First-principles data

PET-OMAD-S (machine-learned potential) predicts that trigonal GeBiSb3S7 [P3m1] (remark: doubtful: it includes the strain energy of another functional's geometry) has a ΔHf of -0.28 eV/atom.

PET-OMat-S (machine-learned potential) gives trigonal PbZnTe2 [P3m1] a ΔHf of -0.33 eV/atom.

PW91 gives L10 MnGa [P4/mmm] a ΔHf of -0.11 eV/atom.

PBE+D3(BJ)-ATM predicts that tetragonal ScOBiS2 [P4/nmm] has a ΔHf of -1.67 eV/atom.

r2SCAN+D3(BJ)+SOC predicts that trigonal Sc3B5N8 [P3m1] (remark: doubtful: it includes the strain energy of another functional's geometry) has a ΔHf of -0.52 eV/atom.

r2SCAN gives rhombohedral Li4AgCuBi2 [R3m] (remark: doubtful: it includes the strain energy of another functional's geometry) a ΔHf of -0.35 eV/atom.

PET-MAD-S 1.6 (machine-learned potential) predicts that BiSbTe4 [C2/m] has a ΔHf of -0.07 eV/atom.

MACE-MPA-0 (machine-learned potential) predicts that monoclinic ordered NbSe0.25Te1.75 [Pm] (remark: doubtful: it includes the strain energy of another functional's geometry) has a ΔHf of -0.49 eV/atom.